Relaxed structures from a DFT study of N2H4 adsorbed on Mo(321) precovered with 9.0 CO per nm²

They can include metastable forms and reference structures, such as a clean host or a free molecule. Learned potentials proposed many of the starting structures, and made any amorphous part.

A slab (C10H4Mo66N2O10), relaxed in rev-vdW-DF2 with the first 30 atoms held:
92
Lattice="9.9571 0 0 -1.9914 11.1768 0 0 0 25" pbc="T T F"
Mo 0 0 6
Mo 7.966 1.863 6
Mo 5.974 3.726 6
Mo 3.983 5.588 6
Mo 1.991 7.451 6
Mo 0 9.314 6
Mo 2.987 0.532 6.841
Mo 0.996 2.395 6.841
Mo 8.961 4.258 6.841
Mo 6.97 6.121 6.841
Mo 4.978 7.983 6.841
Mo 2.987 9.846 6.841
Mo 5.974 1.065 7.683
Mo 3.983 2.927 7.683
Mo 1.991 4.79 7.683
Mo 0 6.653 7.683
Mo 7.966 8.516 7.683
Mo 5.974 10.379 7.683
Mo 8.961 1.597 8.525
Mo 6.97 3.46 8.525
Mo 4.978 5.322 8.525
Mo 2.987 7.185 8.525
Mo 0.996 9.048 8.525
Mo -0.996 10.911 8.525
Mo 3.983 0.266 9.366
Mo 1.991 2.129 9.366
Mo 0 3.992 9.366
Mo 7.966 5.854 9.366
Mo 5.974 7.717 9.366
Mo 3.983 9.58 9.366
Mo 6.971 0.799 10.201
Mo 4.971 2.665 10.192
Mo 2.974 4.525 10.191
Mo 1.007 6.377 10.178
Mo -0.974 8.242 10.171
Mo 6.983 10.101 10.201
Mo 5.981 5.039 11.026
Mo 4.004 6.909 11.034
Mo 0.051 1.311 11.052
Mo 7.992 3.179 11.066
Mo 2.036 8.78 11.063
Mo 0.055 10.639 11.061
Mo -0.989 5.568 11.845
Mo 5.034 0.007 11.915
Mo 3.031 1.84 11.906
Mo 1.027 3.71 11.872
Mo 6.97 7.408 11.93
Mo 5.016 9.302 11.924
Mo 0.044 7.885 12.648
Mo 8.056 0.465 12.732
Mo 5.988 2.385 12.705
Mo 3.98 4.245 12.715
Mo 8.073 9.744 12.671
Mo 2.029 6.099 12.817
Mo 8.887 2.965 13.526
Mo 0.943 1.053 13.642
Mo 5.028 6.638 13.586
Mo 3.055 8.519 13.577
Mo 6.921 4.752 13.73
Mo 0.983 10.328 13.725
Mo 1.897 3.451 14.29
Mo -0.098 5.292 14.307
Mo 8.049 7.222 14.315
Mo 5.966 0.031 14.412
C 7.323 1.844 14.422
Mo 5.961 9.251 14.439
C 7.392 10.884 14.39
Mo 3.895 1.889 14.464
C 5.137 3.867 14.489
C -0.372 8.901 14.511
C 1.962 6.692 14.761
C 2.839 9.523 15.279
C 2.777 0.177 15.388
C 0.33 1.89 15.366
C 5.04 7.458 15.386
O 6.916 1.454 15.583
O 4.737 3.381 15.629
C 7.397 5.165 15.639
O -0.879 8.544 15.622
O 7.02 10.542 15.591
O 1.907 6.865 15.949
O 3.175 10.091 16.305
O 3.013 0.825 16.387
N 1.661 4.202 16.432
O 5.298 8.109 16.376
O -0.011 1.999 16.503
N 0.304 4.74 16.498
H 2.304 4.987 16.609
H -0.305 3.964 16.799
O 7.481 5.248 16.817
H 1.795 3.48 17.155
H 0.24 5.503 17.186

A slab (C10H4Mo66N2O10), relaxed in rev-vdW-DF2 with the first 30 atoms held:
92
Lattice="9.9571 0 0 -1.9914 11.1768 0 0 0 25" pbc="T T F"
Mo 0 0 6
Mo 7.966 1.863 6
Mo 5.974 3.726 6
Mo 3.983 5.588 6
Mo 1.991 7.451 6
Mo 0 9.314 6
Mo 2.987 0.532 6.841
Mo 0.996 2.395 6.841
Mo 8.961 4.258 6.841
Mo 6.97 6.121 6.841
Mo 4.978 7.983 6.841
Mo 2.987 9.846 6.841
Mo 5.974 1.065 7.683
Mo 3.983 2.927 7.683
Mo 1.991 4.79 7.683
Mo 0 6.653 7.683
Mo 7.966 8.516 7.683
Mo 5.974 10.379 7.683
Mo 8.961 1.597 8.525
Mo 6.97 3.46 8.525
Mo 4.978 5.322 8.525
Mo 2.987 7.185 8.525
Mo 0.996 9.048 8.525
Mo -0.996 10.911 8.525
Mo 3.983 0.266 9.366
Mo 1.991 2.129 9.366
Mo 0 3.992 9.366
Mo 7.966 5.854 9.366
Mo 5.974 7.717 9.366
Mo 3.983 9.58 9.366
Mo 6.981 0.787 10.202
Mo 4.982 2.668 10.195
Mo 2.986 4.517 10.199
Mo 0.983 6.387 10.16
Mo -1.002 8.247 10.179
Mo 6.985 10.082 10.191
Mo 5.984 5.061 11.042
Mo 3.991 6.903 11.017
Mo 0.053 1.317 11.059
Mo 8.006 3.199 11.085
Mo 2.019 8.795 11.055
Mo 0.05 10.649 11.054
Mo 5.017 0.016 11.893
Mo 3.053 1.851 11.929
Mo 1.026 3.694 11.883
Mo 8.955 5.584 11.866
Mo 4.977 9.267 11.909
Mo 6.968 7.405 11.964
Mo 8.054 0.447 12.644
Mo 6.071 2.348 12.735
Mo 4.056 4.228 12.723
Mo 1.934 6.085 12.662
Mo 0.08 7.964 12.685
Mo 7.995 9.77 12.706
Mo 2.977 8.564 13.48
Mo 0.953 1.012 13.625
Mo 8.889 2.915 13.556
Mo 4.663 6.633 13.565
Mo 1.084 10.418 13.719
Mo 6.933 4.973 13.764
Mo -0.061 5.342 14.296
C 7.34 1.645 14.383
Mo 1.989 3.537 14.363
C 3.053 5.366 14.401
Mo 6.118 9.107 14.393
Mo 4.101 10.956 14.374
Mo 3.915 1.952 14.519
C 5.427 3.673 14.469
C 6.41 6.927 14.649
Mo 8.469 7.326 14.551
C 7.684 10.793 14.623
C 0.254 8.822 14.693
O 3.566 6.126 15.348
C 0.498 1.985 15.371
C 3.091 0.157 15.46
C 7.826 4.541 15.523
O 6.985 1.243 15.569
O 5.006 3.305 15.628
O 7.121 10.515 15.7
O 6.696 7.592 15.806
O -0.241 8.452 15.805
C 3.656 9.586 15.798
H 1.698 6.383 16.223
N 0.951 5.676 16.321
O 3.254 0.837 16.452
O 0.162 2.031 16.518
N 1.624 4.382 16.461
O 8.142 4.341 16.646
O 3.383 8.874 16.689
H 0.997 3.74 16.978
H 2.509 4.498 16.976
H 0.396 5.891 17.16

A slab (C10H4Mo66N2O10), relaxed in rev-vdW-DF2 with the first 30 atoms held:
92
Lattice="9.9571 0 0 -1.9914 11.1768 0 0 0 25" pbc="T T F"
Mo 0 0 6
Mo 7.966 1.863 6
Mo 5.974 3.726 6
Mo 3.983 5.588 6
Mo 1.991 7.451 6
Mo 0 9.314 6
Mo 2.987 0.532 6.841
Mo 0.996 2.395 6.841
Mo 8.961 4.258 6.841
Mo 6.97 6.121 6.841
Mo 4.978 7.983 6.841
Mo 2.987 9.846 6.841
Mo 5.974 1.065 7.683
Mo 3.983 2.927 7.683
Mo 1.991 4.79 7.683
Mo 0 6.653 7.683
Mo 7.966 8.516 7.683
Mo 5.974 10.379 7.683
Mo 8.961 1.597 8.525
Mo 6.97 3.46 8.525
Mo 4.978 5.322 8.525
Mo 2.987 7.185 8.525
Mo 0.996 9.048 8.525
Mo -0.996 10.911 8.525
Mo 3.983 0.266 9.366
Mo 1.991 2.129 9.366
Mo 0 3.992 9.366
Mo 7.966 5.854 9.366
Mo 5.974 7.717 9.366
Mo 3.983 9.58 9.366
Mo 6.973 0.791 10.201
Mo 4.973 2.674 10.204
Mo 2.971 4.527 10.205
Mo 0.995 6.376 10.181
Mo -0.972 8.252 10.177
Mo 6.989 10.086 10.191
Mo 5.97 5.046 11.027
Mo 3.986 6.909 11.003
Mo 0.045 1.308 11.063
Mo 8.002 3.19 11.07
Mo 2.032 8.788 11.102
Mo 0.036 10.642 11.061
Mo 5 0.017 11.89
Mo 3.04 1.839 11.908
Mo 1.025 3.705 11.884
Mo -0.981 5.575 11.863
Mo 6.977 7.405 11.903
Mo 4.988 9.293 11.922
Mo 8.033 0.477 12.665
Mo 6.013 2.346 12.705
Mo 4.012 4.258 12.749
Mo -0.006 7.912 12.66
Mo 7.972 9.751 12.725
Mo 2.032 6.101 12.821
Mo 5.035 6.726 13.535
Mo 3.032 8.545 13.487
Mo 0.975 1.032 13.64
Mo 8.897 2.931 13.561
Mo 6.907 4.739 13.648
Mo 1.028 10.35 13.721
Mo 1.937 3.42 14.282
Mo -0.129 5.302 14.335
C 7.392 1.679 14.44
Mo 7.986 7.176 14.44
Mo 4.052 11.012 14.39
Mo 3.935 1.897 14.505
C 5.25 3.717 14.478
Mo 6.028 9.25 14.467
C -0.105 8.784 14.596
C 7.681 10.813 14.602
C 2.069 6.722 14.726
C 5.781 7.155 15.281
C 0.456 1.971 15.38
C 3.142 0.044 15.475
C 7.716 4.771 15.523
O 6.984 1.347 15.6
O 4.888 3.303 15.658
O -0.606 8.366 15.664
O 7.137 10.574 15.708
O 2.153 7.055 15.875
C 3.875 9.804 16.012
O 6.576 7.695 16.114
O 3.316 0.768 16.434
N 1.886 4.291 16.387
O 0.123 2.074 16.522
N 0.549 4.871 16.487
H 2.566 5.055 16.499
O 7.76 4.606 16.703
H -0.074 4.153 16.889
O 3.808 9.249 17.033
H 2.03 3.607 17.143
H 0.555 5.692 17.109

A slab (C10H4Mo66N2O10), relaxed in rev-vdW-DF2 with the first 30 atoms held:
92
Lattice="9.9571 0 0 -1.9914 11.1768 0 0 0 25" pbc="T T F"
Mo 0 0 6
Mo 7.966 1.863 6
Mo 5.974 3.726 6
Mo 3.983 5.588 6
Mo 1.991 7.451 6
Mo 0 9.314 6
Mo 2.987 0.532 6.841
Mo 0.996 2.395 6.841
Mo 8.961 4.258 6.841
Mo 6.97 6.121 6.841
Mo 4.978 7.983 6.841
Mo 2.987 9.846 6.841
Mo 5.974 1.065 7.683
Mo 3.983 2.927 7.683
Mo 1.991 4.79 7.683
Mo 0 6.653 7.683
Mo 7.966 8.516 7.683
Mo 5.974 10.379 7.683
Mo 8.961 1.597 8.525
Mo 6.97 3.46 8.525
Mo 4.978 5.322 8.525
Mo 2.987 7.185 8.525
Mo 0.996 9.048 8.525
Mo -0.996 10.911 8.525
Mo 3.983 0.266 9.366
Mo 1.991 2.129 9.366
Mo 0 3.992 9.366
Mo 7.966 5.854 9.366
Mo 5.974 7.717 9.366
Mo 3.983 9.58 9.366
Mo 0.987 6.382 10.14
Mo 6.979 0.803 10.209
Mo 4.991 2.649 10.2
Mo 2.996 4.511 10.172
Mo -0.998 8.237 10.199
Mo 6.98 10.126 10.191
Mo 5.987 5.05 11.035
Mo 4.025 6.912 11.033
Mo 2.045 8.791 11.032
Mo 0.033 1.33 11.1
Mo 7.998 3.193 11.096
Mo 0.049 10.615 11.069
Mo 2.995 1.827 11.858
Mo 0.996 3.73 11.886
Mo 8.96 5.556 11.924
Mo 6.985 7.447 11.899
Mo 5.01 9.316 11.91
Mo 3.029 11.172 11.942
Mo 2.041 6.111 12.595
Mo 6.032 2.4 12.705
Mo 3.983 4.199 12.699
Mo 0.088 7.845 12.659
Mo 8.077 9.745 12.718
Mo 8.085 0.472 12.783
Mo 0.954 1.084 13.547
Mo 4.877 6.634 13.534
Mo 6.679 4.779 13.586
Mo 3.028 8.578 13.578
Mo 0.951 10.284 13.582
Mo 9.012 3.138 13.718
Mo 3.926 1.651 14.345
Mo 2.031 3.553 14.326
Mo 8.16 7.179 14.328
C 3.136 5.683 14.403
C -0.699 8.998 14.393
C 7.299 10.919 14.424
Mo 5.946 0.054 14.466
C 7.503 1.786 14.466
Mo 5.87 9.065 14.49
Mo 0.522 5.592 14.574
C 5.068 3.317 14.691
C 8.44 5.041 14.723
O -0.007 9.586 15.34
O 5.717 4.094 15.427
C 3.997 9.329 15.389
O 2.513 5.298 15.539
O 7.099 1.441 15.618
O 7.123 10.533 15.617
C 1.572 2.147 15.738
O 8.955 4.282 15.693
C 5.933 7.56 15.815
O 3.045 8.603 15.816
C 4.004 0.517 16.028
H 0.797 7.832 16.157
N 0.312 6.94 16.375
N -1.101 7.274 16.509
O 1.2 1.552 16.679
O 5.895 6.882 16.779
H -1.208 8.187 16.975
O 3.913 0.003 17.072
H 8.393 6.544 17.065
H 0.703 6.578 17.257

A slab (C10H4Mo66N2O10), relaxed in rev-vdW-DF2 with the first 30 atoms held:
92
Lattice="9.9571 0 0 -1.9914 11.1768 0 0 0 25" pbc="T T F"
Mo 0 0 6
Mo 7.966 1.863 6
Mo 5.974 3.726 6
Mo 3.983 5.588 6
Mo 1.991 7.451 6
Mo 0 9.314 6
Mo 2.987 0.532 6.841
Mo 0.996 2.395 6.841
Mo 8.961 4.258 6.841
Mo 6.97 6.121 6.841
Mo 4.978 7.983 6.841
Mo 2.987 9.846 6.841
Mo 5.974 1.065 7.683
Mo 3.983 2.927 7.683
Mo 1.991 4.79 7.683
Mo 0 6.653 7.683
Mo 7.966 8.516 7.683
Mo 5.974 10.379 7.683
Mo 8.961 1.597 8.525
Mo 6.97 3.46 8.525
Mo 4.978 5.322 8.525
Mo 2.987 7.185 8.525
Mo 0.996 9.048 8.525
Mo -0.996 10.911 8.525
Mo 3.983 0.266 9.366
Mo 1.991 2.129 9.366
Mo 0 3.992 9.366
Mo 7.966 5.854 9.366
Mo 5.974 7.717 9.366
Mo 3.983 9.58 9.366
Mo 6.963 0.798 10.197
Mo 4.965 2.66 10.203
Mo 2.985 4.513 10.185
Mo 1.017 6.382 10.187
Mo -0.979 8.242 10.194
Mo 6.97 10.1 10.191
Mo 5.975 5.031 11.017
Mo 4.018 6.918 11.018
Mo 0.042 10.638 11.021
Mo 0.046 1.323 11.073
Mo 7.983 3.179 11.087
Mo 2.042 8.787 11.076
Mo 3.027 1.872 11.931
Mo 0.98 3.727 11.851
Mo -0.969 5.556 11.888
Mo 6.998 7.422 11.93
Mo 5.003 9.292 11.919
Mo 3.025 11.157 11.915
Mo 8.028 0.459 12.685
Mo 5.991 2.32 12.747
Mo 4.021 4.288 12.725
Mo 2.075 6.063 12.705
Mo 0.052 7.897 12.67
Mo 8.059 9.778 12.694
Mo 0.946 1.047 13.543
Mo 8.826 2.851 13.634
Mo 6.978 4.815 13.626
Mo 5.031 6.702 13.564
Mo 2.962 8.389 13.591
Mo 0.99 10.431 13.622
Mo -0.027 5.453 14.345
C 7.136 1.563 14.374
Mo 1.752 3.47 14.371
C 5.31 3.702 14.416
Mo 8.085 7.415 14.405
C -0.516 9.179 14.404
C 7.353 11.064 14.391
Mo 3.867 2.018 14.54
Mo 5.941 9.33 14.488
Mo 3.946 10.963 14.462
C 1.424 6.973 14.62
O 7.791 2.129 15.344
C 7.883 5.295 15.289
C 3.095 0.138 15.357
C 5.111 7.494 15.361
O 1.959 7.782 15.433
O 5.024 3.283 15.627
O -0.923 8.82 15.578
O 6.985 10.721 15.59
C 0.755 2.547 15.875
C 2.485 4.592 15.908
O 8.525 5.937 16.168
O 3.232 0.794 16.398
O 5.38 8.152 16.375
N 3.478 10.152 16.477
N 5.994 0.298 16.594
O 2.898 5.169 16.82
H 2.509 10.093 16.807
O 0.3 2.106 16.853
H 4.08 9.425 16.893
H 6.946 0.341 16.978
H 5.341 0.944 17.057

A slab (C10Mo66O10), relaxed in rev-vdW-DF2 with the first 30 atoms held:
86
Lattice="9.9571 0 0 -1.9914 11.1768 0 0 0 25" pbc="T T F"
Mo 0 0 6
Mo 7.966 1.863 6
Mo 5.974 3.726 6
Mo 3.983 5.588 6
Mo 1.991 7.451 6
Mo 0 9.314 6
Mo 2.987 0.532 6.841
Mo 0.996 2.395 6.841
Mo 8.961 4.258 6.841
Mo 6.97 6.121 6.841
Mo 4.978 7.983 6.841
Mo 2.987 9.846 6.841
Mo 5.974 1.065 7.683
Mo 3.983 2.927 7.683
Mo 1.991 4.79 7.683
Mo 0 6.653 7.683
Mo 7.966 8.516 7.683
Mo 5.974 10.379 7.683
Mo 8.961 1.597 8.525
Mo 6.97 3.46 8.525
Mo 4.978 5.322 8.525
Mo 2.987 7.185 8.525
Mo 0.996 9.048 8.525
Mo -0.996 10.911 8.525
Mo 3.983 0.266 9.366
Mo 1.991 2.129 9.366
Mo 0 3.992 9.366
Mo 7.966 5.854 9.366
Mo 5.974 7.717 9.366
Mo 3.983 9.58 9.366
Mo 0.974 6.389 10.134
Mo 6.979 0.784 10.21
Mo 4.986 2.673 10.209
Mo 2.995 4.513 10.18
Mo -1.001 8.244 10.179
Mo 6.984 10.082 10.194
Mo 5.994 5.052 11.046
Mo 4 6.917 11.014
Mo 0.058 1.306 11.064
Mo 8.014 3.199 11.092
Mo 2.022 8.808 11.06
Mo 0.048 10.656 11.065
Mo 5.018 0.001 11.91
Mo 3.064 1.849 11.931
Mo 1.039 3.677 11.863
Mo -0.989 5.583 11.9
Mo 4.964 9.258 11.929
Mo 6.978 7.405 11.958
Mo 8.059 0.443 12.647
Mo 1.933 6.113 12.553
Mo 6.064 2.353 12.748
Mo 0.075 7.984 12.678
Mo 7.997 9.762 12.717
Mo 4.03 4.271 12.754
Mo 4.68 6.645 13.516
Mo 8.878 2.912 13.562
Mo 2.962 8.517 13.584
Mo 0.957 1.016 13.667
Mo 1.112 10.409 13.724
Mo 6.926 4.983 13.762
Mo 1.981 3.597 14.237
Mo 0.013 5.364 14.241
C 7.34 1.651 14.38
Mo 6.137 9.102 14.399
Mo 4.119 10.946 14.385
Mo 3.936 1.959 14.51
C 5.401 3.692 14.472
C 2.703 5.571 14.489
Mo 8.476 7.33 14.56
C 7.691 10.797 14.64
C 6.407 6.916 14.662
C 0.277 8.815 14.703
O 3.246 6.601 15.128
C 0.659 1.978 15.414
C 7.971 4.591 15.45
C 3.151 0.141 15.474
O 6.995 1.245 15.568
O 4.988 3.32 15.632
O 7.121 10.515 15.712
O 6.698 7.585 15.81
O -0.239 8.46 15.803
C 3.849 9.641 15.925
O 3.336 0.812 16.461
O 0.551 2.313 16.539
O 8.459 4.482 16.524
O 3.719 9 16.887
